| formula | system | functional | remark | Bader charge of Cu (ground state) [e] | Bader charge of Cu (with the core hole, counting its charge) [e] |
|---|---|---|---|---|---|
| pristine copper (111) substrate | surface Cu atom (bonded to 9 Cu, and to As of the adsorbate; level with the adsorbate-free surface's top heavy atom) beside intact adsorbed AsCl3, coverage = 1.14/nm2 | r2SCAN on r2SCAN+rVV10 geometries | at best metastable, as a reacted form is lower | -0.07 | 0.42 |